With r2SCAN+rVV10, we obtain for the Cu(111)–LaGaO3(100) (orthorhombic perovskite structure) interface (remark: this method failed a lab check: a work of adhesion's change between two substrates) a work of separation of 1.16 J/m², a work of adhesion (at most twice the metal's surface energy) of 1.16 J/m² and a contact angle of 112 degrees.

With r²SCAN, we obtain for TaNi3 on O-terminated diamond(001) an interface energy of -2.38 J/m².